Compound & Space group & Functional & Result \\
\hline
pyroxene-type GaBiO$_3$ & - & r²SCAN & ΔH$_f$ -1.69 eV atom⁻¹ \\
Ru2IrO7 & P21/c & r2SCAN+rVV10 & ΔH$_f$ -1.05 eV atom⁻¹ \\
Co$_5$TeO$_7$ & No. 4 & r2SCAN+U+rVV10 & ΔH$_f$ -1.17 eV atom⁻¹ \\
V3BO & Cmcm & r²SCAN & rigidity modulus 138 GPa; Young modulus 341 GPa \\
HoTi2Al & I4/mmm & r²SCAN & crystal density 5.77 g/cc; ΔE vs. competing phases 72 meV atom⁻¹; density of states at the Fermi level 0.85 per eV per atom \\
Ta$_4$IrNi$_7$Te$_8$ & No. 8 & r²SCAN & net magnetization 0.00 μ_B/atom \\
Ni$_8$Sr$_3$B$_8$ & No. 12 & r²SCAN & ΔH$_f$ -0.30 eV atom⁻¹ \\
Ti2Mo3Mn6In & Immm & r²SCAN & net magnetization 0.96 μ_B/atom \\
Hg$_2$Cs$_2$TeS$_2$ & No. 38 & r2SCAN+rVV10 & B$_0$ 13 GPa \\
TlGaSe2 & C2/c & r2SCAN+rVV10 & first-step O$_2$ uptake by mass 5.6 % \\
TiCo$_2$Si & No. 194 & r²SCAN & average volume per atom 12.4 Å^3/atom \\
HfSbSiSe6 & P21/c & r2SCAN+rVV10 & net magnetization 0.00 μ_B/atom \\